Simulation summary

Task: estimate the DFT-PBEsol result for Ca3Pb (space group Pm-3m).
Answer: ⟨v_F⟩ 2.458 10⁵ m/s

Q: What does revTPSS give for NaLi7O4 (space group Cm) ((010) in-plane biaxial strain of +1%)?
A: The electron effective mass m* is 0.61 m0.